## LaNiIn (P-62m), r2SCAN structure
PBEsol + Boltzmann transport with a constant mean free path results
remark: the same calculation in r2SCAN missed its lab check; so anisotropic that a polycrystal's value can lie far from the mean
1/(e·abs(mean R_H)) at 295 K: 2.26 ×10²² cm⁻³
Hall mobility per nanometre of carrier mean free path (T = 295 K): 1.66 cm² V⁻¹ s⁻¹

## Al2NiSc (Cmcm), r2SCAN structure, axes a < c < b
PBEsol + Boltzmann transport with a constant mean free path results
remark: the same calculation in r2SCAN missed its lab check; so anisotropic that a polycrystal's value can lie far from the mean
1/(e·abs(mean R_H)) at 295 K: 2.72 ×10²² cm⁻³
Hall mobility per nanometre of carrier mean free path (T = 295 K): 1.45 cm² V⁻¹ s⁻¹

## CaPb3 (Pm-3m, no. 221), after r2SCAN structural relaxation
r2SCAN + Boltzmann transport with a constant mean free path results
remark: this method missed its lab check; the lattice has imaginary phonons at 295 K in one or more functionals
1/(e·abs(mean R_H)) at 295 K: 0.261 ×10²² cm⁻³
Hall mobility per nanometre of carrier mean free path (T = 295 K): 10.3 cm² V⁻¹ s⁻¹

## La3Ta2N6 (I4/mmm), r2SCAN structure
r2SCAN with spin–orbit coupling + Boltzmann transport with a constant mean free path results
remark: the same calculation in r2SCAN missed its lab check; so anisotropic that a polycrystal's value can lie far from the mean; numerically unsure, as it hardly conducts in one direction
1/(e·abs(mean R_H)) at 295 K: 0.277 ×10²² cm⁻³

## LaAu2Si2 (I4/mmm), r2SCAN structure
PBEsol + Boltzmann transport with a constant mean free path results
remark: the same calculation in r2SCAN missed its lab check
1/(e·abs(mean R_H)) at 295 K: 1.89 ×10²² cm⁻³
Hall mobility per nanometre of carrier mean free path (T = 295 K): 1.93 cm² V⁻¹ s⁻¹

## SrIn (Fdd2), r2SCAN structure, axes c < a < b
LAK + Boltzmann transport with a constant mean free path results
remark: the same calculation in r2SCAN missed its lab check; its Fermi surface is small, so slight doping could change this greatly; so anisotropic that a polycrystal's value can lie far from the mean
1/(e·abs(mean R_H)) at 295 K: 0.522 ×10²² cm⁻³
Hall mobility per nanometre of carrier mean free path (T = 295 K): 0.766 cm² V⁻¹ s⁻¹

## lanthanum nickel dicarbide (Amm2, no. 38), structure optimized with r2SCAN, axes chosen so that c > b > a
LAK + Boltzmann transport with a constant mean free path results
remark: the same calculation in r2SCAN missed its lab check; so anisotropic that a polycrystal's value can lie far from the mean
1/(e·abs(mean R_H)) at 295 K: 7.19 ×10²² cm⁻³
Hall mobility per nanometre of carrier mean free path (T = 295 K): 0.503 cm² V⁻¹ s⁻¹

## LaGaBi2 (P6/mmm, no. 191), after r2SCAN structural relaxation
r2SCAN + Boltzmann transport with a constant mean free path results
remark: this method missed its lab check; without dispersion, so weakly bound layers or chains may lie too far apart; the bands' parts of the mean Hall coefficient nearly cancel, so unequal scattering could change even its sign; so anisotropic that a polycrystal's value can lie far from the mean
1/(e·abs(mean R_H)) at 295 K: 0.628 ×10²² cm⁻³
Hall mobility per nanometre of carrier mean free path (T = 295 K): 3.06 cm² V⁻¹ s⁻¹

## LaIr2As2 (P4/nmm, no. 129), after r2SCAN structural relaxation
r2SCAN with spin–orbit coupling + Boltzmann transport with a constant mean free path results
remark: the same calculation in r2SCAN missed its lab check
1/(e·abs(mean R_H)) at 295 K: 2.34 ×10²² cm⁻³
Hall mobility per nanometre of carrier mean free path (T = 295 K): 1.27 cm² V⁻¹ s⁻¹

## CsCl-type MgTl, after r2SCAN structural relaxation
r2SCAN + Boltzmann transport with a constant mean free path results
remark: this method missed its lab check; the bands' parts of the mean Hall coefficient nearly cancel, so unequal scattering could change even its sign
1/(e·abs(mean R_H)) at 295 K: 12.4 ×10²² cm⁻³
Hall mobility per nanometre of carrier mean free path (T = 295 K): 0.572 cm² V⁻¹ s⁻¹

## rhodium monoboride (P63/mmc, no. 194), after r2SCAN structural relaxation
HSE06 + Boltzmann transport with a constant mean free path results
remark: the same calculation in r2SCAN missed its lab check
1/(e·abs(mean R_H)) at 295 K: 5.11 ×10²² cm⁻³
Hall mobility per nanometre of carrier mean free path (T = 295 K): 0.623 cm² V⁻¹ s⁻¹

## TiRhSi (Pnma, no. 62), r2SCAN cell and atomic positions, with c > a > b
PBEsol + Boltzmann transport with a constant mean free path results
remark: the same calculation in r2SCAN missed its lab check
1/(e·abs(mean R_H)) at 295 K: 7.62 ×10²² cm⁻³
Hall mobility per nanometre of carrier mean free path (T = 295 K): 0.537 cm² V⁻¹ s⁻¹

## skutterudite LaOs4P12, after r2SCAN structural relaxation
r2SCAN + Boltzmann transport with a constant mean free path results
remark: this method missed its lab check
1/(e·abs(mean R_H)) at 295 K: 0.695 ×10²² cm⁻³
Hall mobility per nanometre of carrier mean free path (T = 295 K): 2.06 cm² V⁻¹ s⁻¹

## L12 NbRu3 (Pm-3m), r2SCAN structure
r2SCAN with spin–orbit coupling + Boltzmann transport with a constant mean free path results
remark: the same calculation in r2SCAN missed its lab check
1/(e·abs(mean R_H)) at 295 K: 7.89 ×10²² cm⁻³
Hall mobility per nanometre of carrier mean free path (T = 295 K): 1.61 cm² V⁻¹ s⁻¹

## YRh3Si2 (Imma, no. 74), r2SCAN cell and atomic positions, with b > a > c
LAK + Boltzmann transport with a constant mean free path results
remark: the same calculation in r2SCAN missed its lab check; so anisotropic that a polycrystal's value can lie far from the mean
1/(e·abs(mean R_H)) at 295 K: 0.356 ×10²² cm⁻³
Hall mobility per nanometre of carrier mean free path (T = 295 K): 4.60 cm² V⁻¹ s⁻¹

## Nb4AlC3 (P63/mmc, no. 194), after r2SCAN structural relaxation
r2SCAN + Boltzmann transport with a constant mean free path results
remark: this method missed its lab check; so anisotropic that a polycrystal's value can lie far from the mean
1/(e·abs(mean R_H)) at 295 K: 0.666 ×10²² cm⁻³
Hall mobility per nanometre of carrier mean free path (T = 295 K): 4.17 cm² V⁻¹ s⁻¹